First-principles data

| Compound | Space group | Case | Method | Remark | Result |
|---|---|---|---|---|---|
| (10-10) trigonal Li2ZrF6 surface | - | LiF2 termination above ZrF2, from the bulk band edges | r²SCAN | - | ionisation energy 9.36 eV |
| Zn2WO4 | C2/c | Re(W) | r2SCAN with HSE06 band edges | - | number of unpaired electrons in the +1 charge state 0.00; number of unpaired electrons in the 0 charge state 1; number of unpaired electrons in the -1 charge state 2 |
| BeTe | F-43m | Li(Be) | r2SCAN with HSE06 band edges | - | (0/-1) charge transition level above the VBM 0.13 eV; (0/-1) charge transition level below the CBM 2.57 eV |
| monoclinic HfO2 | P21/c | N(O)-Ti(Hf) associate | r²SCAN | the host may rearrange around N_O–Ti_Hf(+5) | metastable (+5/+4) charge transition level above the VBM 0.19 eV |
| (001) LaPt2Sn2 surface | P21/m | a half layer of La termination above Pt and, on the other side, a half layer of La termination above Sn | r²SCAN | - | avg. surface energy γs 1.23 J/m^2; average isotropic surface stress (positive = tensile) 0.2 N/m |
| Y2MnO4(AsO4) | I-4m2 | (110) surface, ending in 2 O over YAs, from the bulk band edges | r2SCAN+U | - | ionisation energy 7.41 eV |
| LaMg4Pd | Pmma | (101) surface, ending in half a plane of Mg over La | r²SCAN | - | E_vac − EF 3.06 eV |
| CdBeSe2 | Pna21 | Cd(i), defect formation energy minimized over growth conditions | r2SCAN with HSE06 band edges | - | formation energy with the Fermi level at midgap 2.44 eV |